Relaxed structures from a DFT study of an O vacancy near the interface of HfO2/SiO2 on Si(001)

They can include metastable forms and reference structures, such as a clean host or a free molecule. Learned potentials proposed many of the starting structures, and made any amorphous part.

A periodic cell (H4Hf33O129Si122), relaxed in HSE06:
288
Lattice="10.8885 0 0 0 10.8885 0 1.0762 -0.3654 37.9438" pbc="T T T"
O 2.863 2.723 0.149
O 8.311 8.118 0.207
Si 4.037 3.851 0.284
Si 2.002 7.045 0.346
Si 9.45 9.276 0.251
Si 1.596 1.735 0.416
Si 4.097 9.384 0.412
Si 7.195 6.978 0.504
Si 7.523 1.819 0.575
Si 9.187 3.589 0.622
Si 0.242 8.15 1.518
Si 2.825 0.051 1.608
Si 8.481 0.024 1.707
Si 5.676 2.785 1.652
Si 3.025 5.466 1.702
Si 5.627 8.201 1.743
Si 8.307 5.395 1.802
Si 0.107 2.766 1.855
Si 4.272 1.379 2.968
Si 9.789 6.805 2.986
Si 1.525 9.53 2.985
Si 7.032 9.58 3.04
Si 1.565 4.164 3.062
Si 4.337 6.803 3.119
Si 9.785 1.294 3.186
Si 6.925 4.109 3.155
Si 5.628 0.032 4.375
Si 2.93 2.743 4.365
Si 8.35 2.709 4.428
Si 0.215 5.496 4.427
Si 2.909 8.192 4.372
Si 8.405 8.173 4.356
Si 5.641 5.471 4.527
Si 0.257 10.836 4.483
Si 4.283 9.545 5.749
Si 1.607 1.375 5.773
Si 6.981 1.368 5.77
Si 4.25 4.083 5.793
Si 9.734 4.096 5.759
Si 1.567 6.85 5.771
Si 7.058 6.841 5.79
Si 9.734 9.501 5.785
Si 2.951 0.022 7.144
Si 8.361 0.002 7.1
Si 0.214 2.732 7.115
Si 5.637 2.733 7.126
Si 2.909 5.476 7.121
Si 8.393 5.453 7.147
Si 5.661 8.195 7.122
Si 0.205 8.163 7.151
Si 4.314 1.382 8.51
Si 9.717 1.366 8.46
Si 1.561 4.118 8.476
Si 7 4.087 8.482
Si 4.295 6.813 8.476
Si 9.744 6.81 8.523
Si 1.571 9.533 8.484
Si 7.027 9.551 8.489
Si 11.056 -0.017 9.811
Si 8.348 2.711 9.836
Si 2.954 2.789 9.82
Si 5.648 5.45 9.843
Si 2.952 8.185 9.841
Si 5.694 0.028 9.854
Si 11.099 5.446 9.869
Si 8.367 8.18 9.861
Si 1.561 1.383 11.055
Si 9.685 4.088 11.18
Si 1.586 6.825 11.2
Si 6.988 6.819 11.204
Si 4.355 9.539 11.184
Si 9.706 9.541 11.248
Si 7.027 1.362 11.271
Si 4.317 4.11 11.255
Si 2.968 0.091 12.383
Si 11.061 2.658 12.414
Si 5.676 2.734 12.638
Si 2.968 5.522 12.588
Si 8.339 5.466 12.556
Si 5.682 8.183 12.616
Si 11.11 8.177 12.558
Si 8.33 -0.037 12.677
Si 1.531 4.046 13.688
Si 1.671 9.61 13.725
Si 4.279 1.317 13.912
Si 9.785 1.326 13.909
Si 9.731 6.821 13.911
Si 7.013 4.126 14.007
Si 4.258 6.922 14.035
Si 7.006 9.481 14.136
Si 2.623 2.523 15.047
Si 10.933 5.183 15.045
Si 0.561 0.188 15.141
Si 8.724 2.969 15.168
Si 3.283 8.781 15.199
Si 5.098 10.403 15.211
Si 5.857 5.769 15.299
Si 8.245 7.85 15.449
O 1.566 1.397 15.576
O 9.837 4.087 15.641
O 7.064 6.772 15.743
H 0.826 5.804 16.135
O 3.04 3.335 16.391
O 8.175 2.199 16.5
O 11.211 10.259 16.544
H 5.373 -0.057 16.612
O 5.133 5.405 16.711
O 2.502 8.672 16.669
O 8.915 8.1 16.937
Si 1.296 9.378 17.517
Si 2.584 3.396 17.94
O 6.471 3.54 17.891
Si 7.865 2.724 17.997
O 10.044 5.935 17.989
O 1.068 4.002 18.07
Si 5.318 4.647 18.116
Si 9.798 7.524 18.182
O 11.235 8.264 18.2
O 9.222 3.497 18.474
O 2.66 1.917 18.558
O 3.826 4.217 18.613
Si 10.5 4.513 18.638
O 1.97 10.278 18.679
O 7.478 1.511 18.965
O 5.949 5.563 19.292
Si 2.063 0.776 19.515
O 9.032 7.772 19.619
O 11.448 1.275 19.889
O 6.666 10.092 19.982
O 10.71 4.742 20.211
Si 7.533 0.562 20.258
O 9.125 0.27 20.464
Si 6.383 5.196 20.811
O 2.93 0.611 20.861
Si 10.393 1.043 21.063
O 7.823 4.542 21.096
Si 9.204 8.002 21.219
Hf 5.998 8.81 21.303
O 5.273 4.177 21.444
O 6.378 6.673 21.501
O 7.065 1.227 21.643
O 10.362 8.96 21.62
O 3.247 5.78 21.675
Hf 9.717 4.48 21.83
O 10.04 2.428 21.905
O 4.153 8.247 21.881
O 7.857 8.57 22.036
O 9.319 6.588 22.062
O 2.849 3.167 22.179
Si 3.882 4.389 22.201
O 1.56 7.723 22.16
O 11.052 0.295 22.342
Si 3.02 7.209 22.378
O 5.416 10.272 22.586
Hf 3.135 1.057 22.777
Hf 0.703 9.251 23.138
O 11.281 4.819 23.16
Hf 7.585 6.655 23.327
O 2.599 9.98 23.287
Hf 6.577 0.863 23.533
O 4.887 1.949 23.586
O 1.59 1.838 23.735
O 6.476 5.03 23.821
O 3.837 4.622 23.854
O 8.859 4.882 23.949
Hf 10.44 1.56 23.958
O 8.407 1.997 24.008
O 5.884 7.628 24.043
O 3.354 7.232 24.05
Hf 4.445 9.212 24.136
Hf 1.846 3.847 24.191
Hf 10.426 6.047 24.743
O 11.468 7.843 24.672
O 10.643 10.627 24.741
O 8.733 7.452 24.79
O 6.222 10.168 24.904
Hf 7.498 3.624 25.014
Hf 5.048 5.934 24.989
O 3.71 0.346 25.084
O 11.007 3.078 25.27
O 6.575 1.689 25.536
O 1.377 5.498 25.472
Hf 4.54 2.199 25.727
O 2.716 3.026 25.916
O 5.587 4.022 25.917
Hf 2.164 7.327 26.022
O 3.712 8.788 26.037
O 6.703 6.282 26.329
O 3.763 6.033 26.508
O 8.615 9.767 26.542
O 9.783 6.006 26.616
Hf 6.83 -0.236 26.764
Hf 8.311 7.58 26.798
Hf 10.533 10.439 26.796
O 1.461 0.785 26.878
O 7.984 3.762 26.911
O 1.283 9.125 26.889
Hf 3.023 10.483 26.925
O 9.93 1.463 27.047
Hf 0.934 2.722 27.17
O 4.695 0.898 27.362
O 6.494 8.842 27.58
Hf 6.522 4.929 27.898
O 1.974 6.917 28.084
O 9.976 7.922 28.061
O 7.253 1.152 28.193
O 10.38 3.91 28.194
Hf 8.865 2.499 28.385
O 4.926 3.68 28.442
O 2.218 3.8 28.36
Hf 3.392 5.461 28.489
O 8.018 6.193 28.55
Hf 9.944 5.834 28.78
O 5.223 6.408 28.843
O 2.758 9.748 28.9
O 10.626 10.329 28.87
Hf 0.83 8.503 28.987
Hf 5.599 1.904 29.223
O 0.901 1.882 29.398
O 7.32 3.497 29.426
Hf 5.746 8.341 29.396
O 5.397 10.499 29.674
O 3.719 1.545 29.908
O 11.097 6.892 30.118
Hf 2.315 2.99 30.246
O 9.264 1.861 30.266
O 3.03 5.084 30.393
O 7.345 8.231 30.396
Hf 3.611 10.403 30.532
Hf 10.873 0.473 30.59
O 9.572 4.697 30.734
O 4.377 8.488 30.907
O 11.727 9.316 30.905
O 5.89 2.469 31.251
Hf 8.025 3.291 31.415
O 1.926 0.861 31.617
O 1.093 3.921 31.702
Si 10.62 4.852 32.024
Si 7.683 8.419 31.96
O 3.522 3.304 32.089
O 7.063 4.937 32.092
Hf 11.118 7.78 32.12
O 9.133 7.824 32.206
O 9.886 0.092 32.294
O 2.334 7.144 32.262
O 7.466 9.967 32.343
Si 4.867 2.53 32.511
Hf 2.688 5.142 32.468
O 7.87 1.744 32.641
O 3.145 9.823 32.709
O 6.468 7.598 32.772
Si 8.421 0.267 32.937
O 4.264 1.05 32.861
Hf 3.983 7.964 32.949
Si 2.722 0.47 33.002
O 4.713 5.935 32.972
O 9.814 3.731 33.058
Si 6.377 5.948 33.106
O 5.433 3.269 33.848
O 11.175 8.608 33.925
O 1.921 0.794 34.324
O 2.275 5.24 34.391
O 7.163 5.842 34.527
O 8.267 0.085 34.557
Si 9.992 3.485 34.701
O 3.342 7.611 34.796
O 11.503 2.898 35.084
O 8.799 2.537 35.208
O 3.481 2.542 35.331
O 9.622 4.931 35.324
O 9.21 7.473 35.268
Si 5.111 2.78 35.385
Si 2.366 6.464 35.443
Si 10.71 8.129 35.382
O 6.212 1.572 35.535
Si 1.944 1.971 35.451
Si 8.456 6.06 35.5
Si 7.833 1.276 35.554
O 11.775 6.996 35.826
O 5.431 3.793 36.622
O 10.757 9.242 36.595
O 1.863 1.277 36.912
O 2.866 5.888 36.88
O 7.833 5.999 36.996
O 8.19 0.84 37.055
H 10.736 3.634 37.23
H 5.827 9.594 37.15
O 4.095 7.886 37.872

A periodic cell (H8Hf66O259Si244, charge +2), relaxed in HSE06:
577
Lattice="10.8885 10.8885 0 -10.8885 10.8885 0 1.0762 -0.3654 37.9438" pbc="T T T"
O -8.042 13.596 0.127
O 2.864 13.586 0.108
O -2.58 8.087 0.185
O -2.566 18.989 0.184
Si -1.453 9.255 0.268
Si -6.876 14.73 0.3
Si 4.034 14.714 0.288
Si 1.986 17.901 0.32
Si -1.438 20.156 0.279
Si 1.584 1.719 0.424
Si 1.978 7.046 0.385
Si -6.813 9.349 0.391
Si 4.096 9.36 0.409
Si 1.6 12.602 0.413
Si -3.705 6.96 0.504
Si -3.649 17.822 0.498
Si -1.722 3.561 0.617
Si -3.375 12.694 0.553
Si 7.5 12.669 0.582
Si -1.705 14.465 0.602
Si 0.224 8.147 1.55
Si 0.244 19.016 1.523
Si -8.071 10.915 1.598
Si 2.827 10.92 1.609
Si -5.222 13.655 1.643
Si 3.004 5.45 1.719
Si -5.277 8.184 1.735
Si 5.636 8.16 1.713
Si -2.431 10.9 1.701
Si 8.468 10.892 1.727
Si 5.667 13.65 1.663
Si 3.011 16.332 1.69
Si -2.59 5.373 1.798
Si 0.102 13.641 1.837
Si -2.562 16.255 1.822
Si 0.091 2.755 1.856
Si -1.115 6.784 2.992
Si -9.367 9.514 2.982
Si 1.519 9.527 2.993
Si 7.019 9.544 3.035
Si -3.876 9.565 3.034
Si -6.626 12.247 2.956
Si 4.262 12.248 2.972
Si -1.092 17.675 2.995
Si 1.546 4.147 3.07
Si -6.565 6.785 3.107
Si 4.338 6.788 3.11
Si 1.554 15.034 3.055
Si -1.112 1.282 3.191
Si -3.973 4.095 3.156
Si -1.114 12.171 3.171
Si -3.972 14.978 3.151
Si -2.547 2.698 4.432
Si 0.201 5.482 4.436
Si -7.985 8.177 4.373
Si -2.499 8.159 4.356
Si 2.907 8.18 4.37
Si -5.271 10.908 4.374
Si 5.622 10.896 4.373
Si -7.966 13.611 4.361
Si -2.545 13.583 4.424
Si 2.922 13.616 4.365
Si 0.216 16.366 4.434
Si -2.487 19.04 4.36
Si -5.26 5.458 4.522
Si -10.637 10.82 4.482
Si 0.246 10.832 4.481
Si -5.253 16.343 4.522
Si -6.612 9.533 5.747
Si 4.277 9.531 5.749
Si -1.165 4.083 5.764
Si 4.244 4.068 5.786
Si -3.845 6.828 5.787
Si 1.563 6.837 5.766
Si -1.163 9.49 5.778
Si -9.288 12.246 5.772
Si -3.914 12.242 5.766
Si 6.974 12.237 5.766
Si 1.597 12.253 5.774
Si -1.161 14.97 5.758
Si 4.243 14.959 5.79
Si -3.837 17.71 5.789
Si 1.566 17.723 5.772
Si -1.159 20.375 5.783
Si 0.209 2.718 7.115
Si -2.506 5.443 7.149
Si 2.905 5.462 7.118
Si -5.235 8.184 7.124
Si 0.2 8.153 7.147
Si 5.657 8.181 7.122
Si -7.943 10.896 7.147
Si -2.532 10.878 7.099
Si 2.944 10.899 7.144
Si 8.358 10.876 7.1
Si -5.256 13.61 7.125
Si 0.207 13.61 7.119
Si 5.631 13.607 7.124
Si -2.501 16.328 7.149
Si 2.907 16.351 7.125
Si 0.201 19.038 7.152
Si -1.177 1.354 8.458
Si -3.896 4.074 8.481
Si 1.556 4.106 8.473
Si -6.598 6.803 8.477
Si -1.151 6.801 8.518
Si 4.29 6.8 8.472
Si -9.323 9.521 8.484
Si -3.867 9.54 8.486
Si 1.564 9.523 8.481
Si 7.022 9.538 8.486
Si -1.178 12.243 8.458
Si -6.579 12.259 8.508
Si 4.308 12.259 8.508
Si -3.894 14.963 8.481
Si 1.555 14.997 8.476
Si -1.15 17.687 8.522
Si 2.95 2.778 9.82
Si -5.244 5.44 9.845
Si 5.645 5.44 9.844
Si -7.94 8.175 9.843
Si 2.948 8.175 9.839
Si 0.164 10.864 9.811
Si 11.053 10.862 9.812
Si -2.544 13.59 9.838
Si 8.345 13.591 9.836
Si 2.949 13.667 9.822
Si 0.206 5.437 9.866
Si -2.526 8.173 9.862
Si 8.363 8.171 9.863
Si -5.198 10.907 9.855
Si 5.691 10.906 9.853
Si 0.207 16.326 9.872
Si 1.559 1.373 11.055
Si 1.557 12.262 11.055
Si -1.205 4.081 11.176
Si -3.904 6.812 11.201
Si 1.582 6.817 11.198
Si 6.984 6.811 11.202
Si -6.536 9.528 11.182
Si -1.186 9.535 11.247
Si 4.352 9.527 11.179
Si 9.703 9.534 11.248
Si -1.207 14.968 11.179
Si 1.582 17.706 11.203
Si 4.313 4.1 11.253
Si -3.864 12.242 11.271
Si 7.025 12.242 11.269
Si 4.312 14.989 11.254
Si 0.173 2.651 12.412
Si -7.923 10.969 12.384
Si 2.966 10.969 12.382
Si 0.171 13.538 12.414
Si -2.55 5.462 12.552
Si 2.964 5.514 12.586
Si -5.208 8.177 12.617
Si 0.219 8.172 12.559
Si 5.681 8.177 12.616
Si -5.213 13.616 12.64
Si 5.676 13.616 12.638
Si -2.552 16.349 12.555
Si 2.964 16.403 12.59
Si 0.218 19.061 12.563
Si -2.558 10.847 12.681
Si 8.33 10.848 12.681
Si 1.53 4.041 13.685
Si -9.222 9.604 13.73
Si 1.667 9.602 13.726
Si 1.528 14.929 13.686
Si -1.159 6.816 13.909
Si -6.611 12.2 13.908
Si -1.102 12.209 13.911
Si 4.278 12.2 13.906
Si 9.787 12.21 13.909
Si -1.16 17.703 13.912
Si -6.636 6.92 14.034
Si 4.252 6.919 14.031
Si -3.876 15.009 14.006
Si 7.013 15.011 14.001
Si -3.884 9.477 14.133
Si 7.005 9.477 14.133
Si 2.623 2.52 15.045
Si 0.044 5.179 15.042
Si 2.622 13.407 15.043
Si 0.043 16.066 15.044
Si 0.566 0.19 15.147
Si 0.566 11.077 15.144
Si -2.161 2.972 15.162
Si -7.606 8.778 15.2
Si 3.282 8.776 15.196
Si -5.79 10.402 15.21
Si 5.098 10.401 15.209
Si -2.162 13.857 15.168
Si -5.027 5.768 15.293
Si 5.859 5.769 15.294
Si -2.646 7.845 15.448
Si 8.242 7.846 15.449
O 1.565 1.401 15.591
O 1.566 12.287 15.589
O -1.048 4.086 15.653
O -1.049 14.972 15.656
O -3.821 6.764 15.757
O 7.065 6.766 15.757
H 0.829 5.801 16.131
H 0.827 16.689 16.133
O 3.053 3.336 16.386
O 3.052 14.224 16.385
O -2.714 13.094 16.508
O 8.172 13.099 16.5
O 0.327 10.258 16.551
H -5.512 10.829 16.612
H 5.375 10.828 16.611
O 0.327 21.151 16.555
O 5.135 5.402 16.71
O 2.505 8.661 16.673
O 5.139 16.284 16.709
O 2.506 19.555 16.677
O -1.975 8.102 16.941
O -1.977 18.99 16.944
Si 1.301 9.372 17.512
Si 1.3 20.264 17.517
Si 2.595 3.398 17.93
Si 2.595 14.287 17.928
O -4.408 14.441 17.921
O 6.478 14.432 17.928
O -0.841 5.937 17.991
Si -3.017 13.621 18
Si 7.873 13.618 17.995
O -0.841 16.825 17.993
O 1.077 3.998 18.072
Si 5.319 4.654 18.113
O 1.077 14.888 18.073
Si 5.32 15.539 18.113
Si -1.086 7.526 18.176
O 0.348 8.266 18.212
Si -1.087 18.415 18.178
O 0.348 19.154 18.211
O -1.66 3.497 18.489
O -1.658 14.386 18.492
O 3.83 4.219 18.619
Si -0.379 4.513 18.625
O -8.212 12.805 18.552
O 2.672 12.806 18.55
O 3.83 15.107 18.618
Si -0.378 15.402 18.625
O -8.916 10.271 18.692
O 1.978 10.269 18.683
O -3.4 12.412 18.982
O 7.498 12.398 18.964
O -4.947 5.579 19.295
O 5.941 5.58 19.297
Si -8.817 11.667 19.498
Si 2.072 11.663 19.493
O -1.847 7.769 19.627
O -1.847 18.653 19.631
O 0.569 1.289 19.878
O 0.57 12.167 19.883
O -4.217 10.104 19.989
O 6.68 10.097 19.987
O -0.168 4.75 20.205
O -0.165 15.637 20.206
Si -3.342 11.458 20.261
Si 7.546 11.457 20.254
O -1.753 11.15 20.469
O 9.134 11.158 20.479
Si -4.51 5.207 20.804
Si -4.508 16.09 20.805
O -7.957 11.513 20.859
O 2.935 11.508 20.851
Si -0.481 1.052 21.049
Si -0.484 11.931 21.05
O -3.066 4.569 21.116
O -3.064 15.451 21.113
Si -1.677 8.006 21.219
Si -1.68 18.888 21.224
Hf -4.881 8.817 21.294
Hf 6.007 8.807 21.286
O -5.607 15.064 21.45
O -4.525 6.679 21.511
O 6.362 6.669 21.518
O 5.278 15.071 21.451
O -0.53 8.97 21.642
O 7.072 12.124 21.642
O -0.539 19.858 21.647
O 3.256 5.791 21.689
O -3.798 12.113 21.661
O 3.255 16.685 21.685
Hf -1.163 4.492 21.809
Hf -1.162 15.376 21.805
O -0.839 2.435 21.901
O -6.723 8.268 21.925
O 4.165 8.261 21.932
O -0.848 13.316 21.897
O -3.032 8.565 22.036
O 7.852 8.555 22.04
O -1.554 6.597 22.079
O -1.558 17.478 22.083
O 2.853 3.181 22.187
Si 3.894 4.398 22.202
O 1.568 7.738 22.171
O 2.844 14.074 22.18
Si 3.886 15.289 22.198
O 1.57 18.634 22.162
O 0.192 0.311 22.33
O 0.183 11.194 22.339
Si 3.024 7.216 22.393
Si 3.026 18.112 22.387
O -5.449 10.279 22.598
O 5.45 10.26 22.591
Hf -7.747 11.958 22.759
Hf 3.124 11.96 22.75
Hf 0.71 9.264 23.139
Hf 0.711 20.161 23.133
O 0.394 4.832 23.16
O 0.383 15.703 23.17
Hf -3.305 6.65 23.314
O -8.274 10.003 23.306
O 2.607 10 23.296
Hf -3.308 17.534 23.322
Hf -4.297 11.759 23.541
Hf 6.587 11.754 23.523
O -5.985 12.846 23.601
O 4.882 12.825 23.576
O 1.603 1.849 23.739
O 1.59 12.745 23.736
O -4.418 5.031 23.84
O -4.411 15.905 23.845
Hf -0.441 1.584 23.929
O 3.851 4.623 23.862
Hf -0.444 12.471 23.928
O 3.842 15.511 23.858
O -2.031 4.894 23.962
O -2.478 12.919 24.022
O 8.415 12.899 24.009
O -2.03 15.777 23.979
O 3.348 7.231 24.071
O -5.002 7.627 24.059
O 5.886 7.615 24.074
Hf -6.423 9.217 24.134
Hf 4.455 9.214 24.129
O 3.348 18.122 24.064
Hf 1.851 3.858 24.18
Hf 1.852 14.749 24.184
Hf -0.463 6.065 24.73
O 0.58 7.864 24.679
O 10.643 10.653 24.73
Hf -0.465 16.947 24.745
O 0.578 18.745 24.669
O -2.168 7.466 24.788
O -0.26 10.672 24.764
O -2.162 18.342 24.794
O -4.654 10.183 24.928
O 6.225 10.172 24.917
Hf 5.043 5.936 24.996
Hf -3.364 14.53 25.03
Hf 7.504 14.52 25.012
Hf 5.044 16.833 24.993
O 3.714 11.237 25.11
O -7.157 11.253 25.113
O 0.126 3.092 25.262
O 0.108 13.962 25.288
O 1.374 5.512 25.472
O 6.575 12.592 25.528
O 1.375 16.394 25.47
O -4.291 12.592 25.57
Hf -6.337 13.103 25.722
Hf 4.544 13.087 25.703
O 2.731 3.039 25.91
O 2.716 13.916 25.908
Hf 2.163 7.338 26.018
O -7.191 8.796 26.036
O 3.713 8.794 26.046
O -5.272 14.921 25.959
O 5.588 14.925 25.95
Hf 2.15 18.233 26.004
O -4.207 6.316 26.347
O 6.714 6.271 26.34
O 3.767 6.043 26.532
O 8.635 9.775 26.536
O 3.748 16.939 26.516
O -1.107 6.04 26.613
O -2.265 9.797 26.556
O -1.09 16.917 26.636
Hf -2.591 7.608 26.782
Hf 8.321 7.582 26.791
Hf -0.346 10.461 26.809
Hf 10.538 10.485 26.771
Hf 6.84 10.633 26.769
Hf -4.037 10.701 26.784
O 1.471 0.806 26.869
O -2.903 3.791 26.915
O 1.281 9.143 26.899
Hf -7.857 10.497 26.911
Hf 3.033 10.488 26.931
O 1.464 11.684 26.875
O 1.267 20.034 26.885
O -0.948 1.501 27.047
O -2.874 14.628 26.974
Hf 0.947 2.747 27.154
O -0.942 12.387 27.166
Hf 0.953 13.62 27.153
O -6.15 11.797 27.382
O 4.714 11.805 27.367
O 6.552 8.806 27.588
O -4.408 8.891 27.598
Hf -4.39 4.947 27.89
Hf -4.4 15.836 27.889
O -0.912 7.961 28.044
O 1.951 6.924 28.091
O 1.923 17.811 28.09
O -0.92 18.82 28.105
O -0.5 3.953 28.209
O 7.288 12.041 28.174
O 2.24 3.822 28.337
O -3.556 12.033 28.298
O 2.245 14.706 28.327
O -0.466 14.857 28.262
Hf -2.015 2.547 28.366
Hf -1.991 13.504 28.409
Hf 3.371 5.491 28.515
O -2.877 6.197 28.544
O -5.962 14.557 28.463
O 4.902 14.575 28.479
Hf 3.371 16.397 28.479
O -2.871 17.055 28.559
Hf -0.95 5.886 28.75
O -5.691 6.431 28.841
Hf -0.938 16.804 28.838
O 5.23 6.383 28.859
O -8.114 9.739 28.873
O 2.761 9.744 28.914
O -0.24 10.355 28.909
O 10.62 10.356 28.868
Hf 0.836 8.51 28.988
Hf 0.839 19.439 28.967
Hf -5.317 12.763 29.213
Hf 5.627 12.789 29.171
O 0.907 1.911 29.341
Hf 5.819 8.304 29.421
Hf -5.188 8.372 29.391
O 0.989 12.742 29.396
O 7.282 14.364 29.407
O -3.6 14.312 29.489
O 5.454 10.431 29.636
O -5.52 10.515 29.733
O -7.199 12.418 29.897
O 3.783 12.364 29.906
O 0.164 6.945 30.129
Hf 2.331 3.002 30.219
Hf 2.448 13.847 30.156
O 0.201 17.907 30.222
O 9.258 12.797 30.268
O 2.943 5.095 30.415
O 7.397 8.136 30.449
O -3.598 8.2 30.391
O 3.029 15.972 30.397
Hf 3.687 10.334 30.533
Hf -7.341 10.41 30.543
Hf 0.16 11.286 30.641
Hf 10.853 11.449 30.55
O -1.21 13.262 30.6
O -1.415 15.708 30.74
O -1.418 4.689 30.764
O 4.434 8.446 30.907
O -6.594 8.477 30.901
O 0.915 9.348 30.923
O 0.945 20.349 30.875
O 5.869 13.355 31.241
O -5.189 13.513 31.261
Hf 7.907 14.14 31.405
Si -0.515 14.561 31.419
Hf -3.213 14.262 31.481
O 1.069 14.74 31.533
O 1.896 0.896 31.61
O 0.989 3.743 31.614
O 1.984 11.744 31.643
Si -0.376 4.524 31.973
Si -3.259 8.377 31.956
Si 7.721 8.396 32.007
O -3.895 4.915 32.092
O -1.118 10.966 32.127
O 3.516 14.149 32.079
O -3.894 15.943 32.135
Hf 0.272 18.959 32.102
O 3.359 3.36 32.168
O -1.796 7.816 32.198
Hf 0.201 7.856 32.166
O 2.34 7.221 32.269
O 7.479 9.954 32.315
O 9.884 10.948 32.257
O 2.203 17.991 32.285
O -1.695 18.731 32.265
O -3.509 9.914 32.353
Hf 2.423 5.2 32.483
O -3.191 12.555 32.453
Si 4.879 13.405 32.529
Hf 2.75 15.996 32.452
O 0.284 5.825 32.649
O 7.829 12.589 32.619
Si -6.179 13.495 32.56
O -7.802 9.834 32.72
O 3.208 9.82 32.688
O -4.493 7.566 32.755
O 6.498 7.648 32.862
Hf -6.984 7.972 32.935
Si -2.56 11.136 32.852
Si 8.421 11.132 32.929
O 4.317 11.929 32.904
O -6.689 11.972 32.856
O -1.081 14.358 32.95
O 4.697 5.985 33.035
Hf 3.995 7.946 33.002
Si 2.786 11.338 33.023
Si -8.223 11.384 33.005
O 4.645 16.797 32.952
O -1.159 3.599 33.079
Si -4.561 5.928 33.114
Si 6.325 6.022 33.208
O 0.209 8.733 33.931
O -5.498 14.187 33.858
O 5.428 14.175 33.851
O 0.298 19.617 33.961
O 1.86 0.8 34.324
O 1.949 11.638 34.324
O 2.175 16.115 34.326
O 2.39 5.229 34.43
O -3.767 5.843 34.522
O -2.619 11.043 34.475
O 8.276 10.955 34.547
O 7.149 5.845 34.584
Si -0.886 14.323 34.62
Si -0.94 3.445 34.751
O 3.336 7.649 34.839
O 3.301 18.455 34.76
O 0.609 13.733 35.02
O 0.59 2.903 35.081
O -1.22 15.836 35.072
O -1.702 7.468 35.24
O -2.134 13.472 35.166
O -1.675 18.378 35.237
O 3.46 2.518 35.321
O -1.316 4.917 35.28
O 3.469 13.434 35.3
O 8.763 13.391 35.257
Si -0.209 8.146 35.374
Si 1.947 12.828 35.444
Si -5.805 13.678 35.404
Si 5.104 13.653 35.392
Si 2.309 17.318 35.418
Si -0.193 19.065 35.395
Si 1.918 1.966 35.468
Si -2.462 6.062 35.495
Si 2.374 6.473 35.463
Si -3.07 12.187 35.528
O 6.186 12.425 35.502
O -4.689 12.476 35.507
Si -2.377 16.935 35.466
Si 7.803 12.115 35.572
O 0.86 6.984 35.703
O 0.846 17.888 35.773
O -0.134 9.22 36.608
O -5.485 14.687 36.631
O 5.438 14.661 36.618
O -0.129 20.145 36.62
O 2.816 16.745 36.843
O 1.838 1.266 36.915
O 2.795 5.907 36.917
O 1.861 12.147 36.9
O -3.074 5.991 36.987
O -2.685 11.73 37.008
O -2.902 16.777 36.982
H -5.085 9.563 37.127
H 5.804 9.566 37.132
O 8.137 11.668 37.069
H -0.183 3.617 37.222
H -0.195 14.532 37.197
O -6.805 7.845 37.825
O 4.082 7.866 37.881
